First-principles data

* ordered In0.25Al0.75As (space group P-43m, No. 215), Ba_{Al} center, alloy with an ordered atomic arrangement: DD-RSH-CAM (remark: this method missed its lab check on levels) zero phonon line (electron capture at charge 0) 1.35 eV, relaxation energy (electron capture at charge 0) 0.24 eV, mean phonon energy (electron capture at charge 0) 23 meV, classical barrier to nonradiative capture (electron capture at charge 0) 1.31 eV, emission peak if radiative (electron capture at charge 0) 1.11 eV, emission width at 300 K (electron capture at charge 0) 0.27 eV